According to r²SCAN molecular dynamics, the recoil ejection of SiF from the surface of Si(100)-(2×1) surface with one OH and one H per dimer (all OH on one side of the dimer row) after substitution of F for OH at 0.8 sites/nm² (kick along the outward normal to the group SiF as a whole, which has 3 Si-Si bonds to the surface and whose Si lies 2.11 Å below the highest atom, 1.18 nm² cell at 0 K, one trajectory after a recoil of 8.701 eV) has a force pulling the SiF fragment back toward the surface at 8.8 fs of 3.40 eV/Å, a force pulling the SiF fragment back toward the surface at 19.3 fs of 4.54 eV/Å, a force pulling the SiF fragment back toward the surface at 29.8 fs of 2.84 eV/Å, a force pulling the SiF fragment back toward the surface at 44.8 fs of 1.41 eV/Å, a force pulling the SiF fragment back toward the surface at 59.8 fs of 1.14 eV/Å and a force pulling the SiF fragment back toward the surface at 79.3 fs of 1.10 eV/Å.